We ran PBEsol on RaS2 (#15) and found that its bulk elastic modulus is 36 GPa.
When Tl at the In position in InPd6Mn (#123) (1 in 4) is calculated with r2SCAN, the substitution energy is 1.0 eV.
When HfSn2SiO8 (Immm) is calculated with PBEsol, the effective mass of electrons is 0.30 m_0.
When a neutral interstitial H atom in ScBaP2O8 (#164) (36-atom cell, from the pure elements) is calculated with OFR2 (remark: doubtful: it includes the strain energy of another functional's geometry), the energy of formation is -2.4 eV.
We ran r2SCAN on a Pd2YSb(11-20) slab (#194) (11.3 Å film) and found that its mean nearest-neighbor separation is 2.755 Å, its extent of the slab's atomic coordinates along the surface normal is 9.314 Å and its shortest interatomic distance is 2.637 Å.
When As at the Te position (site 1 of 3) in AlHg2CuTe4 (#31) (6.25% As) is calculated with HSE06 (remark: doubtful: the k-mesh, or the interpolation on it, may be too coarse), the computed widest DOS gap near the Fermi level EF is 0.952 eV.
When B at the Zn position (site 2 of 2) in 4H-ZnS (1 in 16) is calculated with r2SCAN (remark: doubtful: the moment doesn't fit the electron count, so bands are partly filled on this k-mesh), the net spin magnetization integrated over the cell is 0.667 μ_B and the maximum local spin moment is 0.135 μ_B.
We ran PBEsol on a GaZnSc2(110) slab (#225) (11.7 Å film) and found that its WF is 4.0 eV.